Formula & Symmetry & Functional & Result \\
\hline
MnNi9Ga2 & P4/mmm & r²SCAN & shortest Ni–Ga bond length 2.50 Å; d$_{NN}$(Ni–Ni) 2.50 Å; shortest Mn–Ni bond length 2.51 Å \\
hexagonal Eu(ClO$_4$)$_3$ & P6$_3$/m & r²SCAN & electron DOS mass m$_{de}$ 9.2 m₀; conduction-band effective DOS at room temperature 7e+20 cm⁻³; energy separation to the next conduction band of the same spin 0.00 eV; spin splitting between the conduction band edges 4.16 eV; effective mass of holes 26 m₀; valence-band density-of-states effective mass 12 m₀ \\
Ag6Au3Sn & P21/m & r²SCAN & average atomic basin volume of silver from Bader analysis 16.8 Å3; average atomic basin volume of gold from Bader analysis 19.5 Å3; average atomic basin volume of tin from Bader analysis 20.7 Å3 \\
thiourea phase V (CH$_4$N$_2$S) & - & HSE & calculated energy gap 4.43 eV \\
Ba5LaIn6 & Immm & r²SCAN & modulus of rigidity 14.8 GPa; E-modulus 37.9 GPa; Poisson ratio (ν) 0.28; ρ 5.63 g/cm3; bulk modulus 28.7 GPa; universal anisotropy index A^U 1.4 \\
La3Ni3Ga2 & Cmcm & r²SCAN & number of 4s electrons per gallium atom in filled states 1.2; gallium 4s band centre (filled states only, Fermi level at zero) -6.52 eV; number of 4p electrons per gallium atom in filled states 2.2; gallium 4p band centre (filled states only, Fermi level at zero) -2.49 eV \\
Ca4AsNSe & I4mm & r²SCAN & average atomic basin volume of calcium from Bader analysis 14.2 Å3; average atomic basin volume of arsenic from Bader analysis 45.5 Å3; average atomic basin volume of nitrogen from Bader analysis 18.2 Å3; average atomic basin volume of selenium from Bader analysis 42.1 Å3 \\
tetragonal ordered Ni$_3$In$_{0.5}$Al$_{0.5}$ & P4/mmm & r²SCAN & number of 3p electrons per aluminum atom in filled states 2.4; aluminum 3p band centre (filled states only, Fermi level at zero) -4.29 eV \\